According to r2SCAN ΔSCF on r2SCAN+rVV10 geometries, a surface Hf atom (bonded to 6 O, and to Cl of the adsorbate; 0.9 Å below the adsorbate-free surface's top heavy atom) beside the adsorbed product of the step SiMe3Cl → SiMe3* + Cl* on clean monoclinic HfO2(-111) surface (adsorbed at an areal density of 0.76/nm²) (remark: its lab check passed, but had no case like this; its calibration, in a metal, may not carry over; the product may have lower forms; less sure for a transition metal in a compound) has a Hf 4f7/2 BE (vs. E_vac of the adsorbate-free surface, one-point calibration to experiment) of 21.74 eV.